Formula, Space group, Functional, Remark, "Calculated minimum direct gap minus fundamental gap from G0W0, excluding exciton binding [eV]"
Ti3La4O12, #148, G0W0 from r2SCAN, -, 0.00
HfSi2O6, #72, G0W0 from r2SCAN, -, 0.25
PdMgSm2O6, #14, G0W0 from r2SCAN, 4f levels left out, 0.00
SrSiO3, #2, G0W0 from r2SCAN, -, 0.00
GeAsSe, #52, G0W0 from r2SCAN, -, 0.09
AlZn2O2N, #36, G0W0 from r2SCAN, -, 0.00
wolframite-type NbInO4, -, G0W0 from r2SCAN, -, 0.11
CsYMo2O8, P2/c, G0W0 from r2SCAN, -, 0.02
Ca4Ti3O10, Pbca, G0W0 from r2SCAN, -, 0.05
benitoite-type BaSi4O9, -, G0W0 from r2SCAN, -, 0.22
forsterite (Mg2SiO4), -, G0W0 from r2SCAN, -, 0.00
ordered Cd0.75Zn0.25S, #215, G0W0 from r2SCAN, -, 0.00
beta-Rb2C2O4, -, G0W0 from r2SCAN, -, 0.00
NbSbO4, #2, G0W0 from r2SCAN, -, 0.03
Sc2Se3O9, #176, G0W0 from r2SCAN, -, 0.12
chalcopyrite MgSiAs2, -, G0W0 from r2SCAN, -, 0.00
zircon-type LuPO4, #141, G0W0 from r2SCAN, -, 0.00
MgB2C2, Pnnm, G0W0 from r2SCAN, -, 0.44
BeZnSe2, #122, G0W0 from r2SCAN, -, 0.00
BaSrLuBiO6, Pc, G0W0 from r2SCAN, -, 0.29
2H-BaNiO3, P63/mmc, G0W0 from r2SCAN, -, 0.08
AgLiF2, #166, G0W0 from r2SCAN, -, 1.63
Ti3PtBa4O12, #166, G0W0 from r2SCAN, -, 0.13
Ta2ThO7, #12, G0W0 from r2SCAN, -, 0.00
Zr3GeO8, #121, G0W0 from r2SCAN, -, 0.22
MgBaO2, #152, G0W0 from r2SCAN, -, 0.11
Cu2InBSe4, I-4, G0W0 from r2SCAN, -, 0.00
CaO, -, G0W0 from r2SCAN, -, 0.45
Zn2MgSe3, #9, G0W0 from r2SCAN, -, 0.00
SnCd3Mg8S12, #1, G0W0 from r2SCAN, -, 0.35
V2O5, #62, G0W0 from r2SCAN, -, 0.14
orthorhombic ZrCaO3, -, G0W0 from r2SCAN, -, 0.00